Computed values

We ran HSE06 on W substituting for Sb (site 2 of 2) in In4Sb3Se (space group I-42m) (1 in 12) and found that its electronic DOS in a window of about ±0.4 eV centered on the Fermi energy is 0.182 states/eV per atom. When the Sb_Se defect (next to 1 Ta and 2 W) in a sheet of TaWS₂Se₂ (1-in-12 replacement) is calculated with rMS-RPBEl, the electronic DOS in a window of about ±0.4 eV centered on the Fermi energy is 0.419 states/eV per atom. When Se substituting for B (site 3 of 3) in hP12-WB2 (space group P63/mmc) (1 in 32) is calculated with r2SCAN, the electronic DOS in a window of about ±0.4 eV centered on the Fermi energy is 0.255 states/eV per atom. We ran HSE06 on the Vac_Y (q = 0) defect (next to 8 Mg and 6 Y) in tetragonal Mg₂Y₃Sc (space group P4/mmm, no. 123) (54 atoms per supercell) and found that its electronic DOS in a window of about ±0.4 eV centered on the Fermi energy is 0.998 states/eV per atom. We ran PBEsol on I substituting for Te in Cu4MnTe4 (space group I-42m) (1 in 16) and found that its electronic DOS in a window of about ±0.4 eV centered on the Fermi energy is 0.402 states/eV per atom, its DOS spin polarization near EF is 42.10 %, its total spin magnetic moment of the cell is 13.47 μ_B and its largest local spin magnetic moment μ_spin is 3.724 μ_B. We ran LDA on the In_Rh defect in tetragonal SrRhPF (space group P4/nmm, no. 129) (1-in-8 replacement) and found that its electronic DOS in a window of about ±0.4 eV centered on the Fermi energy is 0.374 states/eV per atom. When Hf substituting for Ti in TiV5W2 (space group I4/mmm) (1 in 4) is calculated with PBEsol, the electronic DOS in a window of about ±0.4 eV centered on the Fermi energy is 1.378 states/eV per atom. We ran PBEsol on the P_N defect (site 1 of 3) in monoclinic ScHf₄N₅ (space group C2/m, no. 12) (1-in-15 replacement) and found that its electronic DOS in a window of about ±0.4 eV centered on the Fermi energy is 0.278 states/eV per atom.